r2SCAN on HSE06 geometries predicts that Hf on Al's site next to Mg on Al's site in wurtzite AlN [P63mc] (charge +1, spin 1/2, about Cs symmetry, nucleus: Al with 4 N at 1.89 to 1.90 Å, 2.85 Å from the atom with the most spin) has an e²qQ/h of ²⁷Al of 1.45 MHz and a N↑ − N↓ in the atom's Voronoi cell of -0.005 electrons.

DD-PBE0 on HSE06 geometries predicts that the Ga-vacancy pair (Ga<sub>Al</sub>–V<sub>Al</sub>) in alpha-alumina [R-3c] (charge -2, spin 1/2, about C1 symmetry, nucleus: Al with 6 O at 1.90 to 1.94 Å, part of the defect, 3.79 Å from the atom with the most spin) has an e²qQ/h of ²⁷Al of 4.00 MHz and a N↑ − N↓ in the atom's Voronoi cell of 0.000 electrons.